Calculated properties

tetragonal La2Pt4Zn3Ge (P-4m2, No. 115) | r2SCAN (remark: elastically unstable) | mass per unit volume 11.3 g/cm³
monoclinic Pt8Al2Si (C2/m, No. 12) | r2SCAN | number of 5d electrons per platinum atom in filled states 9.0 | centroid of the occupied Pt 5d PDOS (E_F = 0) -3.48 eV | number of 3p electrons per aluminum atom in filled states 2.2 | centroid of the occupied Al 3p PDOS (E_F = 0) -4.66 eV | number of 3p electrons per silicon atom in filled states 2.7 | centroid of the occupied Si 3p PDOS (E_F = 0) -5.40 eV
orthorhombic ScCo2Al10 (Cmcm, No. 63) | r2SCAN | wavelength at the reflectance minimum 480 nm | reflectance R(λ_dip) 59 %
orthorhombic Cr3Mn (Immm, No. 71) | r2SCAN | Cr–Cr nearest-neighbor distance 2.60 Å | minimum Cr–Mn interatomic distance 2.61 Å